Calculated properties

At the vdW-DF-cx level, TiPtS2Se2 [#12] (using the SnPtS2Se2 cell parameters) shows a mean density of states in a window of roughly ±0.2 eV centred on EF of 0.303 states/eV per atom. According to rVV10, Sn2TiS5Se [#8] has a V/N of 23.2 Å^3/atom. At the DFT (PBEsol) level, GaAl2As2Sb [#119] shows a vt (polycrystal) of 2.847 km/s and a Debye temperature from elastic constants of 322.9 K. At the PET-OMat-S (machine-learned potential) level, HfIn2Sn [#119] shows a V/N of 23.1 Å^3/atom. At the hybrid DFT (HSE06) level, TiVNb2N2 [#44] (using the TiVMo2N2 cell parameters) shows a mean density of states in a window of roughly ±0.2 eV centred on EF of 0.456 states/eV per atom. According to hybrid DFT (HSE06), Mg3Sc4Zr [#123] has a mean density of states in a window of roughly ±0.2 eV centred on EF of 0.641 states/eV per atom. Experiment gives unstrained SrCu2SiS4 (trigonal) a band gap of 3.04 eV. At the hybrid DFT (HSE06) level, SrCu2SiS4 [#121] ((001)-plane biaxial strain: +2.4%) shows a theoretical band gap of 2.27 eV. At the DFT (PBEsol) level, CsRbLi2Hg2S4 [#35] (remark: doubtful) shows a hole effective mass (harmonic mean over directions) of 1.391 m0. According to AM05, Sr2MnO3 [Immm] has a magnetic moment of 0.58 Bohr magnetons per atom. According to PET-OMAD-S (machine-learned potential), SrMg2SnSi [#107] has an isotropic shear modulus μ (Hill approximation) of 26.20 GPa, a polycrystalline Young's modulus (Hill) of 65.72 GPa, a C11 of 81.65 GPa, a C12 of 16.65 GPa, a C13 of 31.27 GPa and a C33 of 81.10 GPa. According to DFT (r2SCAN), Ba2N2H [#15] ((001)-plane biaxial strain: +2%) has a V/N of 21.3 Å^3/atom. According to DFT (r2SCAN), CaHe2HfF6 [#225] has a heat of formation of -3.31 eV/atom. At the DSH level, Ba4AsI5 [C2/m] (on the lattice of Pb4AsI5) shows a theoretical band gap of 2.45 eV. At the r2SCAN+D3(BJ)-ATM level, W3S5Se [#156] shows a heat of formation of -0.93 eV/atom. At the EAM (force field) level, ZrTiAu8 [P4/m] shows a K0 of 137 GPa. At the PET-OMAD-S+D3(BJ) (machine-learned potential) level, SbF3 [Ama2] (at 2 GPa) (remark: doubtful: it relaxed to a cell whose proportions differ from the given one's by over 8%; without LO-TO splitting) shows a highest phonon wavenumber at q = 0 (without LO–TO splitting) of 530 cm⁻¹. At the DFT (r2SCAN) level, MoPt2 [#227] shows a heat of formation of 0.17 eV/atom. According to PET-OMat-S (machine-learned potential), Cu2InSb2 [#164] (remark: doubtful: it relaxed to a cell whose proportions differ from the given one's by over 8%; without LO-TO splitting) has a highest phonon wavenumber at q = 0 (without LO–TO splitting) of 184 cm⁻¹. According to DFT (r2SCAN), LiAgPb2I6 [R3] (at 4 GPa) has a V/N of 33.3 Å^3/atom. According to PET-OMAD-S (machine-learned potential), InGa2N3 [Imm2] (at 2.5 GPa) has a V/N of 12.5 Å^3/atom. According to rev-vdW-DF2, CaRhN [P4/mmm] has a V/N of 16.0 Å^3/atom. In experiments on ZnO (P63mc), the band gap is 3.37 eV (300 K). According to DD-r2SCANH, ZnO [P3m1] has a theoretical smallest direct gap of 3.207 eV. According to vdW-DF-cx, AgZrZn2 [#123] (remark: doubtful: it includes the strain energy of another functional's geometry) has a heat of formation of -0.21 eV/atom. Measurements on Ga2O3 (R-3c) find a smallest direct gap of 5.3 eV (α (corundum)). According to GW (G₀W₀@PBE), alpha-Ga2O3 has a theoretical smallest direct gap of 4.750 eV.